Within rev-vdW-DF2, a (001) slab of strontium aluminum oxide Sr2AlO4 (I4/mmm) (18.7 Å film) is found to have a density of states within about 0.2 eV of the Fermi level of 1.078 states/eV per atom.
ScInAl2N4 (C2/m) was studied in PET-OMat-S (machine-learned potential), where its lowest optical phonon at the zone centre (negative if imaginary) equals 162.2 cm⁻¹.
Within HSE12s, the Nb-Zn compound Nb3Zn (Pm-3n) is found to have a density of states within about 0.4 eV of the Fermi level of 1.019 states/eV per atom.
The (100) surface of BaRh2GaAs (I4mm) (8.4 Å film) was studied in DFT-HSE06, where its work function equals 3.8 eV.
A neutral N vacancy (VN) (next to 3 Ga and 1 In) in In2Ga4N5As (P3) (36-atom cell) was studied in r2SCAN+rVV10 (remark: doubtful), where its net spin moment of the cell equals 0.484 μB and its largest spin moment on one atom equals 0.027 μB.
Within DFT-PBEsol, In6Ga2Bi (C2/m) is found to have a lattice constant a of 10.70 Å, a lattice constant b of 4.695 Å, a lattice constant c of 9.765 Å, a density of 7.750 g/cm³, a mean distance to the nearest neighbour of 3.109 Å and a β of the conventional cell of 115.0 °.
A neutral Sr vacancy in Ba3SrPt3 (R-3) (28-atom cell, from the pure elements) was studied in DFT-PBEsol, where its defect formation energy equals 2.4 eV.
Within DFT-PBEsol, a neutral F vacancy (VF) (site 2 of 2) in cesium rubidium bismuth fluoride CsRb2BiF6 (R3) (40-atom cell) is found to have a mean outward shift of the defect site's first shell of neighbours of 0.058 Å and a largest shift of a host atom of 0.423 Å.
Within DFT-PBEsol, a Ga atom occupying a Si lattice site (GaSi) in Cu5Si2S7 (P1) (1 in 4) is found to have a density of states within about 0.4 eV of the Fermi level of 0.442 states/eV per atom.
A neutral Sn vacancy (VSn) (site 1 of 2) in lead tin telluride Pb4Sn3Te7 (P-1) (28-atom cell, from the pure elements) was studied in SevenNet-l3i5 (machine-learned potential), where its defect formation energy equals 0.7 eV.
Within DFT-PBEsol, the Y-Nb-Ru compound Y3NbRu4 (P4/mmm) is found to have a density of states within about 0.4 eV of the Fermi level of 0.563 states/eV per atom.
Within MS1, a (100) slab of titanium molybdenum nitride TiMoN (P4/nmm) (7.6 Å film) is found to have a work function of 3.4 eV.
Al2BN3 (Amm2) was studied in r2SCAN+rVV10, where its highest zone-centre vibration of the computed cell equals 1192 cm⁻¹.
A (010) slab of WAs2 (tungsten diarsenide) (Cmc2_1) (11.7 Å film) was studied in DFT-HSE06, where its computed band gap equals 0.0 eV.
Within SCAN+rVV10, a (100) slab of Y-Al compound Y8Al (I4/mmm) (10.4 Å film) is found to have a density of states within about 0.2 eV of the Fermi level of 1.559 states/eV per atom.
A neutral Te vacancy (VTe) (site 2 of 2) in La8Ge3AsTe4 (R-3m) (32-atom cell) was studied in DFT-r2SCAN, where its mean outward shift of the defect site's first shell of neighbours equals 0.015 Å and its largest shift of a host atom equals 0.051 Å.